cubic CsRbCa2H6 (space group Fm-3m) / PBEsol / conduction-band effective mass 0.46 m₀
tetragonal KNaTl2Cl8 (space group I-4) / r2SCAN / conduction-band effective mass 0.59 m₀